Computed values

1. Si2GeO6 [C222]: DFT-PBEsol (remark: doubtful: the cell and its end members may not have kept one structure) SiO₂–GeO₂ mixing energy (P6222 endmembers as reference) 3.324 meV per atom